First-principles data

According to DFT-LDA, Sb4SeS3I4 in No. 6 (remark: doubtful: it includes the strain energy of another functional's geometry) has a mixing enthalpy with respect to Pnma SbSeI and Pnma SbSI of 1.791 meV per atom.